First-principles data

* indium aluminum arsenide (In3Al2As5) (R3m), +4.5% [0001] uniaxial strain, lateral dimensions fixed: evGW0@r²SCAN computed electronic band gap 0.6 eV